First-principles data

r2SCAN gives Ni3Pt2Cu3 (space group Pmmm) a number of electrons in occupied 3d states per Ni atom of 8.8, an occupied Ni 3d band center relative to the Fermi level of -1.81 eV, a number of electrons in occupied 5d states per Pt atom of 9.2, an occupied Pt 5d band center relative to the Fermi level of -3.56 eV, a number of electrons in occupied 3d states per Cu atom of 9.7 and an occupied Cu 3d band center relative to the Fermi level of -2.76 eV.

r2SCAN predicts that CsSr4(BO3)3 (space group Ama2) has a number of electrons in occupied 5p states per Cs atom of 5.9, an occupied Cs 5p band center relative to the valence band maximum of -7.26 eV, a number of electrons in occupied 2p states per B atom of 1.1, an occupied B 2p band center relative to the valence band maximum of -3.84 eV, a number of electrons in occupied 2p states per O atom of 5.1 and an occupied O 2p band center relative to the valence band maximum of -2.24 eV.

r2SCAN predicts that ZrCrCo (space group Amm2) has a number of electrons in occupied 4d states per Zr atom of 3.1, an occupied Zr 4d band center relative to the Fermi level of -2.05 eV, a number of electrons in occupied 3d states per Cr atom of 5.1, an occupied Cr 3d band center relative to the Fermi level of -1.88 eV, a number of electrons in occupied 3d states per Co atom of 7.7 and an occupied Co 3d band center relative to the Fermi level of -2.49 eV.

r2SCAN+U gives NaCeTiO4 (space group P4/nmm) a number of electrons in occupied 5d states per Ce atom of 1.2, an occupied Ce 5d band center relative to the valence band maximum of -4.94 eV, a number of electrons in occupied 4f states per Ce atom of 1.2, an occupied Ce 4f band center relative to the valence band maximum of -0.59 eV, a number of electrons in occupied 3d states per Ti atom of 2.0 and an occupied Ti 3d band center relative to the valence band maximum of -5.86 eV.

r2SCAN+rVV10 gives C14H10BrNS (space group P-1) a number of electrons in occupied 2p states per C atom of 2.8, an occupied C 2p band center relative to the valence band maximum of -4.59 eV, a number of electrons in occupied 1s states per H atom of 0.7, an occupied H 1s band center relative to the valence band maximum of -5.49 eV, a number of electrons in occupied 2p states per N atom of 3.6 and an occupied N 2p band center relative to the valence band maximum of -3.48 eV.

r2SCAN predicts that Co4RuGa5 (space group P4/mmm) has a number of electrons in occupied 3d states per Co atom of 8.0, an occupied Co 3d band center relative to the Fermi level of -1.95 eV, a number of electrons in occupied 4d states per Ru atom of 7.5, an occupied Ru 4d band center relative to the Fermi level of -2.29 eV, a number of electrons in occupied 4s states per Ga atom of 1.0 and an occupied Ga 4s band center relative to the Fermi level of -7.83 eV.

r2SCAN+rVV10 gives KInHfTe3 (space group P21/m) a number of electrons in occupied 5s states per Te atom of 1.7, an occupied Te 5s band center relative to the valence band maximum of -11.27 eV, a number of electrons in occupied 5p states per Te atom of 4.6 and an occupied Te 5p band center relative to the valence band maximum of -2.83 eV.

r2SCAN predicts that CsTiO(AsO4) (space group Pna21) has a number of electrons in occupied 5p states per Cs atom of 5.9, an occupied Cs 5p band center relative to the valence band maximum of -5.61 eV, a number of electrons in occupied 3d states per Ti atom of 1.9, an occupied Ti 3d band center relative to the valence band maximum of -2.64 eV, a number of electrons in occupied 4s states per As atom of 0.5 and an occupied As 4s band center relative to the valence band maximum of -8.17 eV.

r2SCAN+rVV10 predicts that BiSnS2Cl (space group C2/m) has a number of electrons in occupied 3p states per S atom of 4.6, an occupied S 3p band center relative to the valence band maximum of -3.39 eV, a number of electrons in occupied 3p states per Cl atom of 5.5 and an occupied Cl 3p band center relative to the valence band maximum of -3.71 eV.

r2SCAN+rVV10 gives Rb2CaEuBi2 (space group P-4m2) a number of electrons in occupied 4p states per Rb atom of 6.0, an occupied Rb 4p band center relative to the valence band maximum of -12.91 eV, a number of electrons in occupied 5d states per Eu atom of 1.5, a number of electrons in occupied 4f states per Eu atom of 7.0, an occupied Eu 4f band center relative to the valence band maximum of -0.02 eV and a number of electrons in occupied 6s states per Bi atom of 1.7.

r2SCAN gives TaRh3 (space group R-3m) a number of electrons in occupied 5d states per Ta atom of 3.8, an occupied Ta 5d band center relative to the Fermi level of -3.16 eV, a number of electrons in occupied 4d states per Rh atom of 8.2 and an occupied Rh 4d band center relative to the Fermi level of -3.06 eV.

r2SCAN predicts that Ni2IrGa (space group P4/mmm) has a number of electrons in occupied 4p states per Ga atom of 2.4 and an occupied Ga 4p band center relative to the Fermi level of -4.53 eV.

r2SCAN predicts that AcIrZn (space group P63/mmc) has a number of electrons in occupied 3d states per Zn atom of 9.9 and an occupied Zn 3d band center relative to the Fermi level of -7.46 eV.

r2SCAN predicts that Hf2WIn (space group P4/mmm) has a number of electrons in occupied 5d states per Hf atom of 3.0, an occupied Hf 5d band center relative to the Fermi level of -2.03 eV, a number of electrons in occupied 5d states per W atom of 5.1, an occupied W 5d band center relative to the Fermi level of -1.71 eV, a number of electrons in occupied 5s states per In atom of 1.1 and an occupied In 5s band center relative to the Fermi level of -6.31 eV.

r2SCAN predicts that Zr2Ir2BiSb (space group Pm) has a number of electrons in occupied 6p states per Bi atom of 3.5, an occupied Bi 6p band center relative to the valence band maximum of -3.35 eV, a number of electrons in occupied 5s states per Sb atom of 1.5, an occupied Sb 5s band center relative to the valence band maximum of -10.07 eV, a number of electrons in occupied 5p states per Sb atom of 3.5 and an occupied Sb 5p band center relative to the valence band maximum of -3.55 eV.

r2SCAN predicts that SmRu4Sn6 (space group I-42m) has a number of electrons in occupied 5d states per Sm atom of 2.1, an occupied Sm 5d band center relative to the Fermi level of -2.20 eV, a number of electrons in occupied 4d states per Ru atom of 7.6, an occupied Ru 4d band center relative to the Fermi level of -1.89 eV, a number of electrons in occupied 5s states per Sn atom of 1.4 and an occupied Sn 5s band center relative to the Fermi level of -7.23 eV.

r2SCAN predicts that Am3SbO3 (space group C2/m) has a number of electrons in occupied 5p states per Sb atom of 3.4, an occupied Sb 5p band center relative to the Fermi level of -1.86 eV, a number of electrons in occupied 2p states per O atom of 4.7 and an occupied O 2p band center relative to the Fermi level of -4.61 eV.

r2SCAN+U gives MnSb2O4 (space group P42/mbc) a number of electrons in occupied 2p states per O atom of 5.1 and an occupied O 2p band center relative to the valence band maximum of -4.29 eV.

r2SCAN gives Pt3CuSn (space group C2/c) a number of electrons in occupied 5p states per Sn atom of 2.7 and an occupied Sn 5p band center relative to the Fermi level of -4.97 eV.

r2SCAN+U predicts that Mg30FeCrO32 (space group Pmmm) has a number of electrons in occupied 3d states per Fe atom of 6.2, an occupied Fe 3d band center relative to the valence band maximum of -5.18 eV, a number of electrons in occupied 3d states per Cr atom of 4.5, an occupied Cr 3d band center relative to the valence band maximum of -2.73 eV, a number of electrons in occupied 2p states per O atom of 5.5 and an occupied O 2p band center relative to the valence band maximum of -5.68 eV.

r2SCAN gives CaMgCu17 (space group R3m) a number of electrons in occupied 3d states per Cu atom of 9.8 and an occupied Cu 3d band center relative to the Fermi level of -3.08 eV.

r2SCAN predicts that Sc6Rh2Au (space group Immm) has a number of electrons in occupied 3d states per Sc atom of 1.8, an occupied Sc 3d band center relative to the Fermi level of -1.64 eV, a number of electrons in occupied 4d states per Rh atom of 8.5, an occupied Rh 4d band center relative to the Fermi level of -3.01 eV, a number of electrons in occupied 5d states per Au atom of 9.5 and an occupied Au 5d band center relative to the Fermi level of -5.10 eV.

r2SCAN gives HfCoGa (space group P-62m) a number of electrons in occupied 5d states per Hf atom of 3.1, an occupied Hf 5d band center relative to the Fermi level of -2.44 eV, a number of electrons in occupied 3d states per Co atom of 7.9, an occupied Co 3d band center relative to the Fermi level of -1.86 eV, a number of electrons in occupied 4s states per Ga atom of 1.1 and an occupied Ga 4s band center relative to the Fermi level of -7.00 eV.

r2SCAN predicts that LaRu2P2 (space group I4/mmm) has a number of electrons in occupied 3p states per P atom of 3.4 and an occupied P 3p band center relative to the Fermi level of -4.77 eV.

r2SCAN predicts that RbCdPdF6 (space group Imma) has a number of electrons in occupied 4p states per Rb atom of 6.0, an occupied Rb 4p band center relative to the valence band maximum of -8.69 eV, a number of electrons in occupied 4d states per Cd atom of 10, an occupied Cd 4d band center relative to the valence band maximum of -6.77 eV, a number of electrons in occupied 4d states per Pd atom of 7.9 and an occupied Pd 4d band center relative to the valence band maximum of -3.00 eV.

r2SCAN predicts that CuIn (space group Cmcm) has a number of electrons in occupied 3d states per Cu atom of 9.7, an occupied Cu 3d band center relative to the Fermi level of -3.30 eV, a number of electrons in occupied 5s states per In atom of 1.3, an occupied In 5s band center relative to the Fermi level of -5.26 eV, a number of electrons in occupied 5p states per In atom of 2.2 and an occupied In 5p band center relative to the Fermi level of -3.62 eV.

r2SCAN+rVV10 gives K3U3VSe8 (space group R-3m) a number of electrons in occupied 3p states per K atom of 6.0, an occupied K 3p band center relative to the Fermi level of -14.66 eV, a number of electrons in occupied 6d states per U atom of 2.2, a number of electrons in occupied 5f states per U atom of 3.0, an occupied U 5f band center relative to the Fermi level of -0.82 eV and a number of electrons in occupied 3d states per V atom of 3.7.

r2SCAN predicts that SrAu2SnGe (space group P4/nmm) has a number of electrons in occupied 5d states per Au atom of 9.7, an occupied Au 5d band center relative to the Fermi level of -5.03 eV, a number of electrons in occupied 5s states per Sn atom of 1.6, an occupied Sn 5s band center relative to the Fermi level of -7.29 eV, a number of electrons in occupied 5p states per Sn atom of 2.9 and an occupied Sn 5p band center relative to the Fermi level of -3.30 eV.

r2SCAN gives La3FeAlS7 (space group P63) a number of electrons in occupied 3p states per S atom of 4.7 and an occupied S 3p band center relative to the valence band maximum of -3.05 eV.

r2SCAN predicts that Y2Mn3FeGe4 (space group P-4m2) has a number of electrons in occupied 4s states per Ge atom of 1.4, an occupied Ge 4s band center relative to the Fermi level of -9.48 eV, a number of electrons in occupied 4p states per Ge atom of 3.3 and an occupied Ge 4p band center relative to the Fermi level of -3.44 eV.

r2SCAN predicts that TaVRh2 (space group P4/mmm) has a number of electrons in occupied 5d states per Ta atom of 3.9, an occupied Ta 5d band center relative to the Fermi level of -2.65 eV, a number of electrons in occupied 3d states per V atom of 3.8, an occupied V 3d band center relative to the Fermi level of -2.33 eV, a number of electrons in occupied 4d states per Rh atom of 8.2 and an occupied Rh 4d band center relative to the Fermi level of -3.35 eV.

r2SCAN gives ordered Rb0.5K1.5O (space group P-4m2) a number of electrons in occupied 4p states per Rb atom of 6.0, an occupied Rb 4p band center relative to the valence band maximum of -10.82 eV, a number of electrons in occupied 3p states per K atom of 6.0, an occupied K 3p band center relative to the valence band maximum of -13.66 eV, a number of electrons in occupied 2p states per O atom of 5.4 and an occupied O 2p band center relative to the valence band maximum of -0.38 eV.